{"compound": "TiVMoSnS8", "space_group": "P2/m", "method": "HSE06+D3(BJ)", "remark": "doubtful: the cell and its end members may not have kept one structure", "energy of mixing from TiV2SnS8 and TiMo2SnS8 in the P2/m structure [meV/atom]": 7.327}